Computed values

rearranged form of bare C54-TiSi2(001), after adsorbing 11.5 F per nm², reaction HF(g) → F(surface) + 1/2 H2(g), 1.57 nm² cell by r2SCAN+rVV10 (remark: not checked against measurements; a rebuilt layer, which a real surface needn't reach) → average reaction energy from zero to this coverage -1.61 eV
clean Rh(111) surface after uptake of 12.1 F atoms/nm², reaction HF(g) → F(surface) + 1/2 H2(g), surface unit cell of 0.75 nm² by rev-vdW-DF2//r2SCAN+rVV10 (remark: r2SCAN+rVV10 missed its lab check; a rebuilt layer, which a real surface needn't reach; r2SCAN+rVV10's magnetism here may be an artefact) → average reaction energy from zero to this coverage 0.40 eV